Computed values

1. Sr2SiGeH12 (R-3m), +2.4% biaxial strain in the (0001) plane, other dimensions held: HSE06 mean NN distance 1.748 angstrom, minimum distance from Si to its nearest neighbors 1.599 angstrom, d_max from Si to its first coordination shell 1.599 angstrom
2. TlInB2O6 (R-3), -3% biaxial strain in the (11-20) plane, other dimensions held: r²SCAN mean NN distance 1.523 angstrom, minimum distance from In to its nearest neighbors 2.105 angstrom, d_max from In to its first coordination shell 2.136 angstrom